According to CHGNet 0.3.0 (machine-learned potential), BaEuAg2Cu2Ge4 [C222] (+2% axial strain in the [001] direction) has an energy relative to the unstrained cell of 0.467 meV/atom and a uniaxial stress, positive in tension of 0.358 GPa.

According to GFN1-xTB (tight binding), InAl5As3P3 [P3m1] (-0.75% axial strain in the [11-20] direction) has an energy relative to the unstrained cell of 0.279 meV/atom and a uniaxial stress, positive in tension of -0.559 GPa.

At the r²SCAN level, Rb2SrSn2S4 [C2/m] (+2% (001) biaxial strain) shows an energy relative to the unstrained cell of 3.500 meV/atom and a mean in-plane stress, positive in tension of 0.915 GPa.

According to MACE-MPA-0 (machine-learned potential), W3CrO12 [Cm] (+2% (001) biaxial strain) has an energy relative to the unstrained cell of 8.392 meV/atom and a mean in-plane stress, positive in tension of 4.241 GPa.

At the GGA-PBEsol level, SrBiO3 [P21/c] (+2.25% shear strain between [100] and [010]) shows an energy relative to the unstrained cell of 1.491 meV/atom and a shear stress of 1.374 GPa.

At the LDA level, In3PAsSb [Pm] (-2% biaxial strain in the (001) plane) shows an energy relative to the unstrained cell of 8.721 meV/atom and a mean in-plane stress, positive in tension of -2.501 GPa.

According to r²SCAN, ordered Ba0.5Sr0.5Nb2O6 [P2/m] (-1.2% (100) biaxial strain) has an energy relative to the unstrained cell of 2.389 meV/atom and a mean in-plane stress, positive in tension of -2.160 GPa.

At the MACE-MPA-0 (machine-learned potential) level, GaAl2P3 [P3m1] (+0.8% axial strain in the [0001] direction) shows an energy relative to the unstrained cell of 0.602 meV/atom and a uniaxial stress, positive in tension of 1.160 GPa.